| Compound | Space group | Theory | Result |
|---|---|---|---|
| Zr₂VSi₂ | P4/mbm | SevenNet-0 (machine-learned potential) | average volume per atom 17 A^3/atom |
| Ba₂SrSb₂ | P3̄m1 | PBEsol | c33 45.46 GPa; c44 15.53 GPa; polycrystalline Poisson's ratio ν (Hill average) 0.310; speed of sound (longitudinal, polycrystalline) 3.066 km s⁻¹; transverse sound velocity v_t of the polycrystalline aggregate 1.609 km s⁻¹; θ_D from elastic constants 155.2 K |